Simulation summary

Calculations on Au on Si's site next to Ga on Si's site in diamond cubic Si (space group Fd-3m) (charge +1, spin 1/2, about Cs symmetry, nucleus: Si with 4 Si at 2.36 Å, 3.78 Å from the atom with the most spin) with PBEsol on HSE06 geometries (remark: the isotropic part lacks core polarization) yield an isotropic ²⁹Si hyperfine parameter A_iso of -8.23 MHz and an anisotropic ²⁹Si hyperfine constant b (A∥ = a + 2b) of -2.72 MHz.
With rev-vdW-DF2, we obtain for SiH2I/Si-terminated NbSi2(10-12) with an F precoverage of 16.3 nm⁻² (1.53 nm² of surface per periodic cell) (remark: this method missed its lab check on clean surfaces; the surface itself rearranges; the layer rearranges into a higher form than its reference, and a lower one may exist; an adsorbed state may be short-lived; the layer has a lower arrangement that the search missed; may include a further rebuilding of the surface) a reaction energy to form it from the gases SiH4, HI and H2 of -0.33 eV.
With r2SCAN+rVV10 on rev-vdW-DF2 geometries, we obtain for an ordered monolayer of the carboxylic acid C8H8O2 (R-COOH → RCOO* + ½ H2, R = benzyl) on clean Ru(0001) (packing density 4.54 molecules/nm², 2 per supercell) (remark: this kind of calculation missed its lab check; such changes were mostly too negative) a ΔΦ of -1.38 eV.
With DD-PBE0 on HSE06 geometries, we obtain for the La_Hf–Mg_Hf complex in HfZrO4 (HZO) (space group #7) (polar orthorhombic phase, Hf and Zr in alternate (001) planes, charge 0, spin 1/2, about C1 symmetry, nucleus: Zr with 7 O at 2.04 to 2.30 Å, 2.1 Å from the atom with the most spin) (remark: a lower, rearranged state exists; the isotropic part is numerically unsure by about 3 MHz; the isotropic part lacks core polarization) an isotropic hyperfine parameter a for zirconium-91 of 8.82 MHz.